First-principles data

At the WC level, InGa2P3 (Pmm2) (remark: doubtful: it includes the strain energy of another functional's geometry) shows a formation energy per atom of -0.31 eV/atom. According to r²SCAN, MoAuZn (P4mm, No. 99) has a formation energy per atom of 0.14 eV/atom. At the LAK level, Al (P-62m, No. 189) shows a calculated band gap E_g of 0.00 eV. When Al (phase not stated) is measured, the band gap is 0 eV (a metal, no gap). At the PBEsol level, Cd2SeTe (I-42d) shows a formation energy per atom of -0.47 eV/atom.